Calculated properties

DD-RSH-CAM gives Ge on Nb's site in B-Nb2O5 (C2/c) (remark: this method missed its lab check on levels) an emission bandwidth at room temperature for electron capture by a center of charge 0 of 0.81 eV.
HSE predicts that substitutional Pt on the Al site (Pt_Al) in α-aluminum oxide has an emission bandwidth at room temperature for electron capture by a center of charge +1 of 0.90 eV.
DD-RSH-CAM predicts that Li on C's site in C (Fd-3m) has an emission bandwidth at room temperature for electron capture by a center of charge 0 of 0.35 eV.
DD-RSH-CAM gives substitutional Pt on the Si site (Pt_Si) in zinc-blende silicon carbide a full width at half maximum of the emission band at room temperature for hole capture at charge 0 of 0.38 eV.
DD-RSH-CAM predicts that interstitial Ni (Ni_i) in tetragonal zirconium dioxide (remark: a lower state may be missing; this method missed its lab check on levels) has a full width at half maximum of the emission band at room temperature for hole capture at charge +1 of 0.76 eV.